Computed values

Compound; Case; Theory; Remark; Result
V_O–2F complex near the a-Al2O3/β-Ga2O3(-201) interface; 1.1 Å from interface 1 on the β-Ga2O3 side; HSE06; one site in one model; total spin magnetisation in charge state 0 0.00 μB
a Si vacancy near the interface of SiO2 on the polar faces of 4H-SiC (model 3); 5.8 Å into the 4H-SiC from interface 1, the Si face, (0001), of 4H-SiC against SiO2, at a site bonded to 4 C; HSE06; one site in one model; "total spin magnetisation in charge state -3 1 μB; minimum C–C distance across the vacancy (q = -3) 3.18 Å; Hirshfeld spin moment of the C atom carrying the most spin, charge state -3 0.55 μB"
interstitial O near the interface of amorphous Al2O3 on bixbyite In2O3(001); 0.0 Å into the amorphous Al2O3 from interface 2, bonded to 1 Al + 1 In + 1 O at charge +2, bonded to 4 In at charge -2; HSE06; one site in one model; "total spin magnetisation in charge state +1 1 μB; shortest bond distance from the O atom, to a neighboring O, charge state +1 1.472 Å; q_IAO(O), charge state +1 -0.44 e; Hirshfeld spin moment of the O atom carrying the most spin, charge state +1 0.69 μB"
near-interface H interstitial in the o-HfO2(100)/a-SiO2 stack; 4.0 Å deep on the o-HfO2 side of interface 2, +1 charge state bonded to 1 O, -2 charge state bonded to 3 Hf; HSE06; one site in one model; "total spin magnetisation in charge state +1 0.00 μB; nearest-neighbor distance of the H atom, to O, charge state +1 0.966 Å; q_IAO(H), charge state +1 0.36 e"
V_Ga near the interface of SiO2 with the (1-100) face of GaN; 1.5-Å depth into GaN relative to interface 2, bonded to 4 N atoms; HSE06; one site in one model; "total spin magnetisation in charge state -2 1 μB; minimum N–N distance across the vacancy (q = -2) 3.54 Å; Hirshfeld spin moment of the N atom carrying the most spin, charge state -2 0.78 μB"
In_Hf near the a-HfO2/a-In3GaZn2O8 interface; a-HfO2 side, 1.2 Å from interface 1, site with 6 O nearest neighbors; HSE06; one site in one model; "total spin magnetisation in charge state -1 0.00 μB; nearest-neighbor distance of the In atom, to O, charge state -1 2.065 Å; q_IAO(In), charge state -1 1.20 e"
C on O's site with added H near the interface of amorphous SiO2 on amorphous InGaZnO4 (model 2); 3.7 Å into the amorphous InGaZnO4 from interface 1; HSE06; one site in one model; total spin magnetisation in charge state +3 0.00 μB
missing In atom near the interface of an Al2O3 film on In0.5Ga0.5As(110); 2.6 Å into In0.5Ga0.5As from interface 2, lower (110) face of In0.5Ga0.5As against Al2O3, site bonded to 4 As; HSE06; "one site in one model; the defect moves or rebonds away from this site"; "total spin magnetisation in charge state +1 0.00 μB; minimum As–As distance across the vacancy (q = +1) 2.47 Å"
Si dangling bond (backed by one Ge, one O and one Si) with As in place of the Si near the interface of HfO2/SiO2 on Si0.5Ge0.5(001) strained to Si; Si0.5Ge0.5 side, 0.6 Å from interface 1, i.e. the upper (001) face of Si0.5Ge0.5 meeting SiO2; HSE06; one site in one model; "total spin magnetisation in charge state 0 0.00 μB; nearest-neighbor distance of the As atom, to O, charge state 0 1.830 Å; q_IAO(As), charge state 0 0.39 e"
O vacancy with added 2 H near the interface of SiO2 on Si(001) (model 2); depth in a-SiO2 = 5.2 Å, relative to interface 1; HSE06; one site in one model; total spin magnetisation in charge state 0 0.00 μB
an N vacancy with added H near the interface of Si2N2O on Si(001); 0.2 Å into the Si from interface 1; HSE06; "one site in one model; the defect moves or rebonds away from this site"; "total spin magnetisation in charge state 0 0.00 μB; nearest-neighbor distance of the H atom, to Si, charge state 0 1.480 Å; q_IAO(H), charge state 0 -0.12 e"
F-decorated V_N near the interface between Si3N4 and the polar GaN surfaces; 5.1 Å from the Ga-face GaN (0001) interface (interface 1) into the amorphous Si3N4; HSE06; one site in one model; "total spin magnetisation in charge state +2 0.00 μB; nearest-neighbor distance of the F atom, to Si, charge state +2 1.600 Å; q_IAO(F), charge state +2 -0.53 e"
one C atom on free-standing monolayer h-BN with a four-atom hole (one N and its three neighbours) whose 6 rim atoms are replaced by O; as landed; r²SCAN+rVV10; "bonds of the sheet break open; the atom pulls one of the sheet's from its place"; total magnetization 0.00 μB
V_Si near the HfO2/Si(001) interface; 1.6 Å into the Si from interface 2, the lower (001) face of Si against HfO2, at a site bonded to 4 Si; HSE06; "one site in one model; the defect moves or rebonds away from this site"; "total spin magnetisation in charge state +1 1 μB; minimum Si–Si distance across the vacancy (q = +1) 2.43 Å; Hirshfeld spin moment of the Si atom carrying the most spin, charge state +1 0.49 μB"
missing N atom near the interface of an Al2O3 film on Al0.25Ga0.75N(0001); 6.1 Å inside Al0.25Ga0.75N from its N-polar (000-1) interface with Al2O3 (interface 2), bonded to 4 Ga; HSE06; one site in one model; "total spin magnetisation in charge state +2 1 μB; minimum Ga–Ga distance across the vacancy (q = +2) 3.48 Å; Hirshfeld spin moment of the Ga atom carrying the most spin, charge state +2 0.18 μB"
Si dangling bond (backed by two Si and one O) with added O near the interface of SiO2 on Si0.75Ge0.25(001) strained to Si; at a depth of 0.8 Å in the Si0.75Ge0.25 from interface 2; HSE06; "one site in one model; the passivant also bonds to other atoms"; "total spin magnetisation in charge state +1 0.00 μB; nearest-neighbor distance of the O atom, to Si, charge state +1 1.659 Å; q_IAO(O), charge state +1 -0.89 e"